First-principles data

crystal & symmetry & case & functional & remark & result \\
\hline
cubic Mo$_3$Al & Pm$\bar{3}$n, No. 223 & Cr$_3$Si prototype, [100] tensile loading, all other stresses zero & r2SCAN & - & true tensile stress at 1% strain 3.79 GPa; true tensile stress at 2.5% strain 9.05 GPa; true tensile stress at 5% strain 16.8 GPa; true tensile stress at 7.5% strain 23.4 GPa; true tensile stress at 10% strain 28.7 GPa; true tensile stress at 12.5% strain 32.9 GPa \\
tetragonal silicon(IV) oxide & P4$_1$2$_1$2, No. 92 & low-cristobalite structure, pulled along [110], all other stress components zero & r2SCAN & - & true tensile stress at 1% strain 0.58 GPa; true tensile stress at 2.5% strain 1.50 GPa; true tensile stress at 5% strain 3.02 GPa \\
gallium monoarsenide & F$\bar{4}$3m, No. 216 & ordered alloy with manganese at a site fraction x = 1/8 on the gallium sublattice, charge-neutral Ga$_7$MnAs$_8$ cell with F$\bar{4}$3m symmetry, under [111] uniaxial tensile stress, remaining stresses zero & r2SCAN & - & true tensile stress at 15% strain 12.5 GPa; true tensile stress at 16.6% strain 12.6 GPa; true tensile stress at 17.5% strain 12.5 GPa; true tensile stress at 18.8% strain 12.2 GPa; true tensile stress at 20% strain 8.41 GPa \\
orthorhombic nickel trialuminide & Pnma, No. 62 & Fe3C type, c < a < b setting, pulled along [001] with all other stress components zero & r2SCAN & - & true tensile stress at 13.8% strain 11.5 GPa; true tensile stress at 15% strain 11.7 GPa; true tensile stress at 16.2% strain 11.4 GPa; true tensile stress at 17.5% strain 11.2 GPa \\
cubic cadmium(II) selenide & F$\bar{4}$3m, No. 216 & tensile loading in the [100] direction, uniaxial stress state & RPBE & - & true tensile stress at 1% strain 0.25 GPa; true tensile stress at 2.5% strain 0.65 GPa; true tensile stress at 5% strain 1.39 GPa; true tensile stress at 7.5% strain 2.20 GPa; true tensile stress at 10% strain 3.07 GPa; true tensile stress at 12.5% strain 4.01 GPa \\
molybdenum & Im$\bar{3}$m, No. 229 & ordered alloy with antimony at a site fraction x = 1/16 on the molybdenum sublattice, charge-neutral Mo$_{15}$Sb cell with Pm-3m symmetry, uniaxial tensile loading along [100], all other stress components relaxed to zero & RPBE & - & true tensile stress at 15% strain 20.2 GPa; true tensile stress at 17.5% strain 17.6 GPa \\
cubic niobium(III) nitride & Fm$\bar{3}$m, No. 225 & tensile loading in the [221] direction, uniaxial stress state & RPBE & in r2SCAN the structure is unstable, or nearly so, even before it's strained & true tensile stress at 1% strain 1.90 GPa; true tensile stress at 2.5% strain 4.99 GPa; true tensile stress at 5% strain 9.92 GPa; true tensile stress at 7.5% strain 13.4 GPa; true tensile stress at 8.8% strain 13.6 GPa; true tensile stress at 10% strain 13.4 GPa \\
cubic hafnium(IV) carbide & Fm$\bar{3}$m, No. 225 & tensile loading in the [111] direction, uniaxial stress state & r2SCAN & past the first instability in r2SCAN & true tensile stress at 32.5% strain 86.8 GPa; true tensile stress at 35% strain 87.2 GPa; true tensile stress at 37.5% strain 86.8 GPa; true tensile stress at 40% strain 85.4 GPa \\
titanium(III) nitride & Fm$\bar{3}$m, No. 225 & ordered alloy with phosphorus at a site fraction x = 1/8 on the nitrogen sublattice, neutral Ti8N7P cell of symmetry Fm-3m, in tension along [100], other stresses relaxed & r2SCAN & - & true tensile stress at 15% strain 30.2 GPa; true tensile stress at 17.5% strain 29.9 GPa; true tensile stress at 20% strain 29.4 GPa \\
cubic platinum dialuminide & Fm$\bar{3}$m, No. 225 & fluorite-type, strain applied normal to the (100) planes, in-plane lattice constrained & r2SCAN & past the first instability in r2SCAN & true tensile stress at 27% strain 27.8 GPa; true tensile stress at 30% strain 29.1 GPa; true tensile stress at 33% strain 30.2 GPa; true tensile stress at 36% strain 31.1 GPa; true tensile stress at 39% strain 31.6 GPa; true tensile stress at 42% strain 32.0 GPa \\
orthorhombic iridium monosilicide & Pnma, No. 62 & MnP structure with b < a < c, under uniaxial tensile stress in the [100] direction & RPBE & past the peak, where the crystal may have given way & true tensile stress at 5.9% strain 13.5 GPa \\
BeSe & F-43m & in tension along [111], other stresses relaxed & RPBE & - & true tensile stress at 13.8% strain 10.6 GPa; true tensile stress at 15% strain 10.0 GPa \\